First-principles data

compound; space group; case; method; volume [Å³ per atom]
Ti6CrSb2; #38; under 12 GPa pressure; PET-OMAD-S (machine-learned potential); 15.7